Computed values

compound & symmetry & method & result \\
\hline
BeLuLa3S7 & #173 & r2SCAN meta-GGA & electrons per atom (filled shells, S 3p) 4.7; band centre from the valence band top (filled shells, S 3p) -1.91 eV \\
N3S4O2F & #14 & r2SCAN+rVV10 & mean Bader basin volume (N) 16.1 Å³; mean Bader basin volume (S) 14.8 Å³; mean Bader basin volume (O) 17.0 Å³; mean Bader basin volume (F) 14.8 Å³ \\
CoCu3Se4 & #215 & HSE06 hybrid DFT & calculated band gap 0.0 eV \\
NiFe3Sn2(PO4)6 & R3 & r2SCAN+U & electron density of states mass 13 m_e; effective density of conduction states at 300 K 1.2e+21 per cm³; distance to the next conduction band of its spin 0.27 eV; distance to the conduction bottom of the other spin 0.18 eV; hole density of states mass 17 m_e; effective density of valence states at 300 K 1.8e+21 per cm³ \\
CaIrIn6 & P4/mmm & r2SCAN meta-GGA & interband ε2 (3 eV) 14; interband ε2 (5 eV) 5.5 \\
CsTlSc2S4 & P-6m2 & r2SCAN meta-GGA & formation energy -1.8 eV/atom \\
PbAgLi2 & #216 & r2SCAN meta-GGA & plasma frequency 6.47 eV; rms Fermi velocity 10.7 ×10⁵ m/s; resistivity times mean free path 12.8 ×10⁻¹⁶ Ω m² \\
Bi2CeRb3Se6 & #12 & r2SCAN+rVV10 & net magnetic moment 0.1 μB/atom \\
Cu2Tl2KF7 & #139 & r2SCAN+U & formation energy -2.1 eV/atom \\
PrFe4As12 & Im-3 & r2SCAN meta-GGA & states at the Fermi level 0.33 per eV per atom \\
Ba7GaB6O18 & #148 & r2SCAN meta-GGA & volume 15 Å³/atom \\
Al2Fe3 & #43 & r2SCAN meta-GGA & mean Bader basin volume (Fe) 15.4 Å³; mean Bader basin volume (Al) 8.5 Å³ \\
Hf2Sc2N3 & #12 & r2SCAN meta-GGA & unscreened plasma energy of free electrons 3.05 eV; least unscreened plasma energy over polarisations 2.91 eV; lowest plasmon 14.24 eV; sunlight absorbed by an opaque piece 50 %; daylight through a 10 nm film 30 %; width of hyperbolic range 0.00 eV \\
V2Ti3Si3 & #193 & r2SCAN meta-GGA & colour CIELAB (L*) 78; colour CIELAB (a*) 3; colour CIELAB (b*) 3; colour CIELAB (C*) 4 \\
TaMnLi3O6 & #5 & r2SCAN+U & calculated least direct gap 2.79 eV; calculated band gap with spin-orbit coupling 2.60 eV \\
MoWFe2Ba4O12 & #5 & r2SCAN+U & formation energy -2.6 eV/atom \\